optB88-vdW run on BaAg2F8 (I422) finished: volume per atom = 17.7 Å³ per atom
PET-OMat-S (machine-learned potential) run on Fe3CoNi2Zn2N2 (Fmmm) finished: volume per atom = 10.8 Å³ per atom
DFT (PBEsol) run on LiAuTe2 (P3m1) finished: volume per atom = 27.4 Å³ per atom
DFT (PBEsol) run on Mg3CdHg2S6 (C2/m) finished: volume per atom = 23.9 Å³ per atom
TM run on SrMg (Pm-3m) finished: volume per atom = 35.4 Å³ per atom
r2SCAN+rVV10 run on CaPdAlSi2 (I-4m2) finished: volume per atom = 17.4 Å³ per atom
PET-OMat-S (machine-learned potential) run on Hf2ZrPb3 (Cmmm) finished: volume per atom = 24.0 Å³ per atom
PET-OMAD-S (machine-learned potential) run on TaNb4Mo (Cmmm), -2% [100] uniaxial strain finished: volume per atom = 17.0 Å³ per atom
r2SCAN-L run on ZrTiZn (P4/nmm) finished: volume per atom = 18.1 Å³ per atom
SevenNet-l3i5+D3(BJ) (machine-learned potential) run on ZnHgTe2 (P3m1) finished: volume per atom = 31.6 Å³ per atom
r2SCAN meta-GGA run on CsCl-type CoSi (Pm-3m), -0.5% uniaxial strain along [001] finished: volume per atom = 10.5 Å³ per atom
PET-MAD-S 1.6 (machine-learned potential) run on Cs2SrI3Cl (Immm) finished: volume per atom = 50.7 Å³ per atom